Calculated properties

compound  symmetry  system  functional  result
MgYPd(001) surface  Pnma, #62  t$_{film}$ = 8.6 Å  DFT-r2SCAN  electronic DOS in a window of about ±0.2 eV centered on the Fermi energy 0.787 states/eV per atom
NiAuSn$_6$  R$\bar{3}$, #148  -  DFT-HSE06  electronic DOS in a window of about ±0.2 eV centered on the Fermi energy 0.339 states/eV per atom
Fe5Pt4Pd  P2/m  (110) surface, 4.6 Å film  HSE12s  electronic DOS in a window of about ±0.2 eV centered on the Fermi energy 0.287 states/eV per atom; spin polarization P close to the Fermi level -0.34 %; maximum site-projected spin moment 3.600 μ_B
ScZrZn$_2$(110) surface  P4/mmm, #123  t$_{film}$ = 6.9 Å  HSEsol+SOC  electronic DOS in a window of about ±0.2 eV centered on the Fermi energy 0.808 states/eV per atom
VHf$_3$NbC$_5$  -  (010) thin film, approximately 9 Å thick, indexed in the ordered unit cell, with W on the outermost Nb sites  DFT-HSE06  electronic DOS in a window of about ±0.2 eV centered on the Fermi energy 0.227 states/eV per atom
La$_3$RhSe$_2$  I4/mmm, #139  -  optB88-vdW  electronic DOS in a window of about ±0.2 eV centered on the Fermi energy 0.707 states/eV per atom
Y$_2$CoZn(110) surface  P4/mmm, #123  t$_{film}$ = 9.6 Å  DFT (LDA)  electronic DOS in a window of about ±0.2 eV centered on the Fermi energy 0.840 states/eV per atom; maximum site-projected spin moment 0.000 μ_B
FeIr$_4$Rh$_3$  C2/m, #12  -  DFT-r2SCAN  electronic DOS in a window of about ±0.2 eV centered on the Fermi energy 1.020 states/eV per atom; spin polarization P close to the Fermi level 0.71 %; maximum site-projected spin moment 3.318 μ_B